{"formula": "HfO₂/SiO₂ on strained Si₀.₇₅Ge₀.₂₅(001) lattice-matched in plane to Si", "case": "Si atom (bonded to 2 Si at 2.33 to 2.34 Å, 1 Al at 2.37 Å and 1 Ge at 2.44 Å; bonded to the added Al; 1.7 Å into the Si0.75Ge0.25 from the Si0.75Ge0.25/SiO2 interface at the channel's upper face) at a Si dangling bond (backed by one Ge, one O and one Si) with Al in place of the Si (charge 0; 0.7 Å into the Si0.75Ge0.25 from the Si0.75Ge0.25/SiO2 interface at the channel's upper face) in a stack", "xc": "HSE06 ΔSCF", "remark": "atoms' shifts narrowly missed their lab check; one small model of the interface; the alloy is an ordered stand-in; the frozen core made Si's shifts 12% too large in test molecules", "Si 2p binding energy shift with respect to the same atom without the defect [eV]": -0.27}
{"formula": "hydroxylated bixbyite Y2O3(111), with 3.1 bridging OH per nm²", "case": "etch step *Y + *OH + HF(g) + HF(g) → *Y-F + HF(g) + H2O(g) (HF turning OH into H2O, with a second HF as the proton's relay), in-plane supercell area: 1.94 nm2", "xc": "r²SCAN+rVV10", "remark": "not checked against measurements; the product is barely a minimum", "energy of reaction from the isolated reactants to the adsorbed products, without desorption [eV]": -2.52, "E_des of both gaseous products [eV]": 1.88}
{"formula": "Hf₀.₇₅Zr₀.₂₅O₂ in the tetragonal P42/nmc structure with Mg replacing 3.12% of the cations, charge-balanced by vacancies on 1.56% of the O sites", "case": "no applied stress, one SQS realization with cell contents Hf₂₃Zr₈MgO₆₃", "xc": "r²SCAN+rVV10", "average transverse effective charge Z*_T of Mg [e]": 2.29, "average transverse effective charge Z*_T of Hf [e]": 5.26, "average transverse effective charge Z*_T of Zr [e]": 5.34, "average transverse effective charge Z*_T of O [e]": -2.63}
{"formula": "α-Al2O3", "sg": "R-3c", "case": "Ge on Al's site next to Ge on Al's site, in its lowest form at each charge", "xc": "HSE06", "remark": "the pair may not be bound; its two charges lie on unlike sites or axes; not checked against measurements", "E(+2/0) - E_VBM [eV]": 5.11, "dε(+2/0)/dP, referenced to the VBM [meV/GPa]": 28, "linear pressure coefficient of E_CBM − ε(+2/0) [meV/GPa]": 24}
{"formula": "vitreous Nb₂O₅", "case": "reaction Nb-O + HCl → Nb-Cl + H-O of one molecule with one Nb-O bond, for one 1.87 Å Nb–O bond selected for low product energy, attacked Nb coordinated by 5 O, leaving O by 2 Nb, Nb–O–Nb angle 111°", "xc": "PBE0-D3(BJ) on r²SCAN+rVV10 geometries", "remark": "a learned potential made the glass; the molecule splits at another bond first; the attacked bond doesn't fully break", "theoretical Γ-point band gap of the product supercell [eV]": 4.67}
{"formula": "InGaAs2", "case": "recoiling As atom, CuAu-ordered zinc blende structure, bonded to 2 Ga and 2 In, 144-atom cell at 0 K, kicked along [1 -0.03 0.14], 47° from pointing at a bonded neighbour, on a line that passes 1.8 Å from the Ga atom 4.5 Å ahead, one trajectory after a recoil of 11.9 eV", "xc": "HSE06 on r²SCAN geometries", "remark": "not checked against measurements", "stored energy E_stored of the displacement damage after structural relaxation [eV]": 5.65}
{"formula": "Ag adatom on bare RuAl(110)", "xc": "RPBE", "remark": "the same calculation in r2SCAN+rVV10 missed its lab check on metal adatoms", "atomic adsorption energy with respect to the isolated atom (negative means binding) [eV]": -1.997}
{"formula": "Ru at the coincidence interface of Rh(111) with Ti(0001)", "case": "one solute atom per 1.00 nm², matched at 16:13 surface cells, rotated by 13.9°, Ti strained by 1.6% and 1.6%", "xc": "RPBE", "remark": "the same calculation in r2SCAN missed its lab check; an idealized interface, with no sites tried inside the Ti; a lower structure may exist; the conductor would break within itself first", "Rice-Wang change in cleavage work per impurity atom (negative when embrittling), impurity left on the Rh side of the cleaved interface [eV]": -0.21}
{"formula": "Al_Si at the coincidence-site-lattice interface between Si-terminated CoSi₂(111) and N-terminated wurtzite AlN(0001̄)", "case": "Γ = 1/1.10 atoms/nm², 9:13 interface supercell, twisted by 13.9°, AlN lattice strained 0.7% and 0.7%", "xc": "PBEsol", "remark": "not checked against measurements; an idealized interface, with no sites tried inside the AlN", "segregation energy at the most stable site, relative to a substitutional site in bulk CoSi₂ (negative = favorable segregation) [eV]": -0.99}
{"formula": "near-interface V_Si at SiO₂/relaxed Si₀.₇₅Ge₀.₂₅(001)", "case": "3.8 Å into Si₀.₇₅Ge₀.₂₅ from interface no. 1, site having 1 Ge and 3 Si atoms as bonding partners", "xc": "HSE06", "remark": "one site in one model; one charge is only metastable; includes a wider rearrangement of the stack; the carrier is trapped on other atoms nearby; its rebonding leaves an atom further out short of a bond; the defect moves or rebonds away from this site; not converged with the cell's size; this method missed its lab check; includes rebonding", "optical (vertical) defect level for charge -2 → -1, referenced to the valence band edge of Si₀.₇₅Ge₀.₂₅ [eV]": 0.90, "lattice relaxation energy following the vertical -2 → -1 transition [eV]": 0.17, "mass-weighted displacement ΔQ between charge states -1 and -2 [amu^½ Å]": 30.9}
{"formula": "the reaction Al(CH3CH(CH2)CH3)3Cl* → Al(CH3CH(CH2)CH3)2Cl* + CH3CH(CH2)CH3* on Al-terminated D023-ZrAl3(110)", "xc": "RPBE//rev-vdW-DF2", "remark": "the barrier may be too low, as DFT didn't follow the whole path", "reaction barrier measured from the adsorbed reactant [eV]": 0.41}
{"formula": "bixbyite In2O3", "sg": "Ia-3", "case": "Mg on In's site next to Si on In's site, charge 0, C1 symmetry, local vibrational mode: the 3rd highest of 6 found about its light atoms", "xc": "r2SCAN", "remark": "the structure may be metastable in r2SCAN; further local modes may be missing", "mode kinetic energy fraction on O at 1.69 Å from the defect Si atom (higher value of 2 such neighbors)": 0.42, "proportion of the vibrational mode's kinetic energy localised on the silicon of the defect": 0.32, "proportion of the vibrational mode's kinetic energy carried by an O neighbour 1.69 Å away from the Si of the defect (lesser share of 2 such neighbours)": 0.12, "fraction of the mode's kinetic energy on one O atom 1.67 Å from the defect Si atom": 0.05, "angular deviation from ⟨110⟩ of the motion of the silicon atom in the defect [degrees]": 19}
{"formula": "otherwise H-covered Si(110)", "case": "band of the antisymmetric Ge-H stretch of GeH3 bonded to Si (2 modes per cell) at the reacting site after the step Ge2H6(g) → GeH3* + GeH3* (at two top atoms that face each other across a trough (bare Si and bare Si)), 1.3 nm² cell", "xc": "PBEsol", "remark": "not checked against measurements; the product may have lower forms; rough, from few k-points", "sum of the two in-plane components of the infrared intensity per cell [km/mol]": 330}
{"formula": "fluorinated (1̄11) facet of m-HfO₂ carrying 18.3 F per square nanometre", "case": "reaction Hf(C2H5)2* + 2 F* → Hf vacancy + HfF2(C2H5)2(g) at a top Hf atom (originally bonded to 6 F; already out on the surface, 6.3 Å from its lattice site), reconstructed surface, 1.31 nm² cell", "xc": "r²SCAN+rVV10", "remark": "not checked against measurements; the surface has many rebuilt forms, and lower ones may exist; the surface is metastable, as it has a lower form", "desorption energy of the etching product [eV]": 2.53}
{"formula": "orthorhombic (Pca2_1) HfO₂(001) ferroelectric capacitor with Ti-terminated TiN(111) electrodes at zero bias", "case": "8 cation planes thick, rock-salt TiN strained to fit the film, abrupt single-domain model, polarization counted from cubic fluorite, with 1/2 O removed for each outermost cation at its top interface, polarized toward the top interface", "xc": "LDA on r²SCAN+rVV10 geometries", "remark": "the same calculation in HSE06 missed its lab check; electrons in the film probably pin an interface's barrier", "conduction-band offset from the electrode Fermi level (P away from the interface) [eV]": 0.79, "n-type SBH (polarization into the interface) [eV]": 0.34, "hole Schottky barrier height with polarization pointing away from the interface [eV]": 3.47, "Schottky barrier for holes Φ_Bp (P toward the contact) [eV]": 3.92}
{"formula": "monoclinic HfO2", "sg": "P21/c", "case": "S on O's site next to S on O's site, charge -1, spin 1/2, on the O site with 3 Hf at a mean 2.08 Å and the O site with 3 Hf at a mean 2.08 Å, about C1 symmetry, nucleus: S with 4 Hf at 2.40 to 3.09 Å and 1 O at 2.72 Å, part of the defect, 2.41 Å from the atom with the most spin", "xc": "HSE06", "remark": "the isotropic part lacks core polarization", "³³S principal hyperfine coupling constant of smallest magnitude [MHz]": 1.65, "principal component of A(³³S) with the second-largest magnitude [MHz]": 2.27, "³³S A-tensor eigenvalue with the largest absolute value [MHz]": 2.70}